Simulation summary

1. HgSiBi$_{2}$ (space group P3m1): MACE-MPA-0 (machine-learned potential) (remark: without LO-TO splitting) highest Γ-point phonon frequency 256 1/cm
2. ordered CdS$_{0.75}$Se$_{0.25}$ (space group Pmm2), (001)-plane biaxial strain: +1.6%, cell clamped out of plane: PBE E$_{strain}$ 4.503 meV atom⁻¹, mean biaxial stress (tension positive) 1.619 GPa
3. TaNbMoSi6 (space group #3): PET-MAD-S 1.6 (machine-learned potential) bulk elastic modulus 177 GPa
4. K$_{2}$Y$_{2}$S$_{3}$O (space group Pm): PBE (remark: doubtful) CBM effective mass 0.60 m0